Simulation summary

DFT-PBEsol gives Zr5Tl (Cmmm) ((010)-plane biaxial strain: +1.6%) a V/N of 22.1 Å³ per atom.
When ZrS2 (hexagonal, P-3m1) is measured, the density is 3.82 g/cm³ (theoretical density). r2SCAN+D3(BJ) predicts that ZrS2 (R-3m) has a unit-cell edge length a of 3.672 Å, a c of 35.40 Å, a mass per unit volume of 3.744 g/cm^3 and an average nearest-neighbour interatomic distance of 2.563 Å.
mBEEF predicts that Zr6N6TeS2 (P-31m) has a formation enthalpy of -1.76 eV atom⁻¹.
mBJ gives Ta2O5 (C2/m) (sheared by +4.5% between the [001] and [010] axes) a median optical transition energy E_med of 9.443 eV.
rSCAN predicts that Al3BNP3 (Cm) (remark: doubtful: it includes the strain energy of another functional's geometry) has a formation enthalpy of -0.53 eV atom⁻¹.
GFN1-xTB (tight binding) gives Sn6GeSi5 (P3m1) ((11-20)-plane biaxial strain: +0.75%) a strain energy of 1.052 meV atom⁻¹ and a half-trace of the in-plane stress tensor (compression negative) of 0.835 GPa.
HSE06+SOC gives Ba2EuSb2 (P-3m1) a maximum atom-resolved spin moment of 6.710 μ_B and a maximum absolute site-resolved orbital moment m_orb of 0.016 μ_B.
HSE06+BSE gives C7H6ClN3O4S2 (P1) a lowest direct exciton binding energy of 1.488 eV, a lowest bright exciton energy of 3.205 eV and a refractive index at 589 nm including excitonic effects of 1.958.